DFT results

* SnGaIrCa (No. 38): r2SCAN plasma frequency 4.34 eV, rms Fermi velocity 6.33 ×10⁵ m/s, resistivity times mean free path 17.1 ×10⁻¹⁶ Ω m², lowest plasma frequency 3.23 eV, highest plasma frequency 5.36 eV, resistivity times mean free path along best axis 11.5 ×10⁻¹⁶ Ω m²
* NdSb₂ (No. 64): r2SCAN+rVV10 plasma frequency 3.71 eV, rms Fermi velocity 7.68 ×10⁵ m/s, resistivity times mean free path 31.9 ×10⁻¹⁶ Ω m², lowest plasma frequency 1.01 eV, highest plasma frequency 5.24 eV, resistivity times mean free path along best axis 17.3 ×10⁻¹⁶ Ω m²
* Ti₄SiP (No. 124): r2SCAN plasma frequency 3.09 eV, rms Fermi velocity 3.38 ×10⁵ m/s, resistivity times mean free path 18.5 ×10⁻¹⁶ Ω m², lowest plasma frequency 2.11 eV, highest plasma frequency 4.45 eV, resistivity times mean free path along best axis 9.92 ×10⁻¹⁶ Ω m²
* InLa (No. 123): r2SCAN plasma frequency 3.53 eV, rms Fermi velocity 4.88 ×10⁵ m/s, resistivity times mean free path 23.3 ×10⁻¹⁶ Ω m², lowest plasma frequency 2.80 eV, highest plasma frequency 3.85 eV, resistivity times mean free path along best axis 19.6 ×10⁻¹⁶ Ω m²
* Zr3PtAl3Si2 (P-62m): r2SCAN plasma frequency 3.17 eV, rms Fermi velocity 3.18 ×10⁵ m/s, resistivity times mean free path 18.2 ×10⁻¹⁶ Ω m², lowest plasma frequency 2.50 eV, highest plasma frequency 3.46 eV, resistivity times mean free path along best axis 16.3 ×10⁻¹⁶ Ω m²
* CuBi₄Te₇ (No. 164): r2SCAN+rVV10 plasma frequency 1.60 eV, rms Fermi velocity 2.40 ×10⁵ m/s, resistivity times mean free path 51.3 ×10⁻¹⁶ Ω m², lowest plasma frequency 0.94 eV, highest plasma frequency 1.84 eV, resistivity times mean free path along best axis 40.1 ×10⁻¹⁶ Ω m²
* Co₂Sc₂Pa (No. 71): r2SCAN plasma frequency 3.68 eV, rms Fermi velocity 3.23 ×10⁵ m/s, resistivity times mean free path 12.8 ×10⁻¹⁶ Ω m², lowest plasma frequency 1.85 eV, highest plasma frequency 4.54 eV, resistivity times mean free path along best axis 8.25 ×10⁻¹⁶ Ω m²
* TaFeSe₄ (No. 10): r2SCAN+rVV10 plasma frequency 1.60 eV, rms Fermi velocity 3.03 ×10⁵ m/s, resistivity times mean free path 64.0 ×10⁻¹⁶ Ω m², lowest plasma frequency 0.64 eV, highest plasma frequency 2.21 eV, resistivity times mean free path along best axis 35.4 ×10⁻¹⁶ Ω m²
* Al₅Pd₄Ru (No. 123): r2SCAN plasma frequency 5.93 eV, rms Fermi velocity 8.61 ×10⁵ m/s, resistivity times mean free path 12.2 ×10⁻¹⁶ Ω m², lowest plasma frequency 4.49 eV, highest plasma frequency 6.54 eV, resistivity times mean free path along best axis 10.0 ×10⁻¹⁶ Ω m²
* In₂Pd₃Zr (No. 164): r2SCAN plasma frequency 3.86 eV, rms Fermi velocity 4.45 ×10⁵ m/s, resistivity times mean free path 16.1 ×10⁻¹⁶ Ω m², lowest plasma frequency 3.56 eV, highest plasma frequency 4.01 eV, resistivity times mean free path along best axis 15.0 ×10⁻¹⁶ Ω m²
* FeMoWB₂ (No. 44): r2SCAN plasma frequency 3.24 eV, rms Fermi velocity 3.34 ×10⁵ m/s, resistivity times mean free path 16.8 ×10⁻¹⁶ Ω m², lowest plasma frequency 2.94 eV, highest plasma frequency 3.48 eV, resistivity times mean free path along best axis 14.7 ×10⁻¹⁶ Ω m²
* CsCl-type LiPd (Pm-3m): r2SCAN plasma frequency 7.16 eV, rms Fermi velocity 9.55 ×10⁵ m/s, resistivity times mean free path 10.3 ×10⁻¹⁶ Ω m²
* BaRh2Sb (R-3m): r2SCAN+rVV10 plasma frequency 3.54 eV, rms Fermi velocity 5.33 ×10⁵ m/s, resistivity times mean free path 22.2 ×10⁻¹⁶ Ω m², lowest plasma frequency 1.61 eV, highest plasma frequency 4.19 eV, resistivity times mean free path along best axis 16.4 ×10⁻¹⁶ Ω m²
* La6IrP2Se3 (C2/m): r2SCAN+rVV10 plasma frequency 2.05 eV, rms Fermi velocity 3.12 ×10⁵ m/s, resistivity times mean free path 40.2 ×10⁻¹⁶ Ω m², lowest plasma frequency 1.39 eV, highest plasma frequency 2.38 eV, resistivity times mean free path along best axis 28.7 ×10⁻¹⁶ Ω m²
* Ni₉VSc₂ (No. 123): r2SCAN plasma frequency 2.64 eV, rms Fermi velocity 2.88 ×10⁵ m/s, resistivity times mean free path 25.4 ×10⁻¹⁶ Ω m², lowest plasma frequency 2.59 eV, highest plasma frequency 2.66 eV, resistivity times mean free path along best axis 25.2 ×10⁻¹⁶ Ω m²
* MnPt₂Ge (No. 63): r2SCAN plasma frequency 4.60 eV, rms Fermi velocity 7.17 ×10⁵ m/s, resistivity times mean free path 17.9 ×10⁻¹⁶ Ω m², lowest plasma frequency 3.57 eV, highest plasma frequency 5.64 eV, resistivity times mean free path along best axis 11.8 ×10⁻¹⁶ Ω m²
* CaYAu2 (P4/mmm): r2SCAN plasma frequency 5.75 eV, rms Fermi velocity 6.68 ×10⁵ m/s, resistivity times mean free path 10.7 ×10⁻¹⁶ Ω m², lowest plasma frequency 5.66 eV, highest plasma frequency 5.79 eV, resistivity times mean free path along best axis 10.3 ×10⁻¹⁶ Ω m²
* CaPd3S4 (Pm-3n): r2SCAN plasma frequency 0.41 eV, rms Fermi velocity 2.03 ×10⁵ m/s, resistivity times mean free path 680 ×10⁻¹⁶ Ω m²
* Zn₂PtSc (No. 225): r2SCAN plasma frequency 5.40 eV, rms Fermi velocity 7.26 ×10⁵ m/s, resistivity times mean free path 12.5 ×10⁻¹⁶ Ω m²
* Sc₄PTe₂S (No. 10): r2SCAN plasma frequency 3.16 eV, rms Fermi velocity 4.33 ×10⁵ m/s, resistivity times mean free path 22.5 ×10⁻¹⁶ Ω m², lowest plasma frequency 1.91 eV, highest plasma frequency 3.75 eV, resistivity times mean free path along best axis 16.5 ×10⁻¹⁶ Ω m²
* SbTeSe₄ (No. 10): r2SCAN+rVV10 plasma frequency 2.62 eV, rms Fermi velocity 4.34 ×10⁵ m/s, resistivity times mean free path 32.4 ×10⁻¹⁶ Ω m², lowest plasma frequency 2.45 eV, highest plasma frequency 2.79 eV, resistivity times mean free path along best axis 28.6 ×10⁻¹⁶ Ω m²
* NiY₆Ge₂ (No. 189): r2SCAN plasma frequency 1.74 eV, rms Fermi velocity 1.82 ×10⁵ m/s, resistivity times mean free path 35.3 ×10⁻¹⁶ Ω m², lowest plasma frequency 1.23 eV, highest plasma frequency 2.46 eV, resistivity times mean free path along best axis 19.7 ×10⁻¹⁶ Ω m²
* Ba3Zn3Si2 (Cmcm): r2SCAN plasma frequency 1.83 eV, rms Fermi velocity 2.63 ×10⁵ m/s, resistivity times mean free path 41.7 ×10⁻¹⁶ Ω m², lowest plasma frequency 1.36 eV, highest plasma frequency 2.11 eV, resistivity times mean free path along best axis 30.9 ×10⁻¹⁶ Ω m²
* La₃P₂S (No. 164): r2SCAN+rVV10 plasma frequency 3.67 eV, rms Fermi velocity 6.95 ×10⁵ m/s, resistivity times mean free path 25.8 ×10⁻¹⁶ Ω m², lowest plasma frequency 3.30 eV, highest plasma frequency 3.85 eV, resistivity times mean free path along best axis 23.9 ×10⁻¹⁶ Ω m²
* GaAgBaGe₂ (No. 119): r2SCAN plasma frequency 3.11 eV, rms Fermi velocity 6.54 ×10⁵ m/s, resistivity times mean free path 35.4 ×10⁻¹⁶ Ω m², lowest plasma frequency 3.00 eV, highest plasma frequency 3.16 eV, resistivity times mean free path along best axis 34.9 ×10⁻¹⁶ Ω m²
* Sn₂Pt₂Ba (No. 11): r2SCAN plasma frequency 3.79 eV, rms Fermi velocity 5.58 ×10⁵ m/s, resistivity times mean free path 20.5 ×10⁻¹⁶ Ω m², lowest plasma frequency 2.79 eV, highest plasma frequency 4.58 eV, resistivity times mean free path along best axis 14.0 ×10⁻¹⁶ Ω m²
* SrMg2Ag2 (I4/mmm): r2SCAN plasma frequency 5.40 eV, rms Fermi velocity 7.25 ×10⁵ m/s, resistivity times mean free path 13.4 ×10⁻¹⁶ Ω m², lowest plasma frequency 4.94 eV, highest plasma frequency 5.61 eV, resistivity times mean free path along best axis 12.1 ×10⁻¹⁶ Ω m²
* Ni4AlSi (Pmc21): r2SCAN plasma frequency 2.83 eV, rms Fermi velocity 3.09 ×10⁵ m/s, resistivity times mean free path 20.6 ×10⁻¹⁶ Ω m², lowest plasma frequency 2.36 eV, highest plasma frequency 3.54 eV, resistivity times mean free path along best axis 13.4 ×10⁻¹⁶ Ω m²
* CaTl3 (Pm-3m): r2SCAN plasma frequency 7.38 eV, rms Fermi velocity 10.9 ×10⁵ m/s, resistivity times mean free path 10.4 ×10⁻¹⁶ Ω m²
* GaZn₂Sr (No. 38): r2SCAN plasma frequency 4.25 eV, rms Fermi velocity 6.41 ×10⁵ m/s, resistivity times mean free path 18.8 ×10⁻¹⁶ Ω m², lowest plasma frequency 3.80 eV, highest plasma frequency 4.70 eV, resistivity times mean free path along best axis 15.9 ×10⁻¹⁶ Ω m²
* Nb₂TaSe₆ (No. 12): r2SCAN+rVV10 plasma frequency 2.48 eV, rms Fermi velocity 3.52 ×10⁵ m/s, resistivity times mean free path 30.9 ×10⁻¹⁶ Ω m², lowest plasma frequency 1.34 eV, highest plasma frequency 3.63 eV, resistivity times mean free path along best axis 16.2 ×10⁻¹⁶ Ω m²
* SnHfAs₂ (No. 187): r2SCAN plasma frequency 2.63 eV, rms Fermi velocity 6.13 ×10⁵ m/s, resistivity times mean free path 45.3 ×10⁻¹⁶ Ω m², lowest plasma frequency 0.95 eV, highest plasma frequency 3.15 eV, resistivity times mean free path along best axis 31.7 ×10⁻¹⁶ Ω m²